crystal; symmetry; system; theory; γ_surf [J m-2]; expt.
hexagonal SiC (10-10); P6₃/mmc; 7.5-Å-thick slab; MACE-MPA-0 (machine-learned potential); 1.65; SiC (phase not stated): mean surface energy 2.8 J/m² (ceramic)
theta-Al₂O₃ (110); -; 5.7-Å-thick slab; PBE; 1.42; Al2O3 (phase not stated): mean surface energy 0.905 J/m² (polycrystal)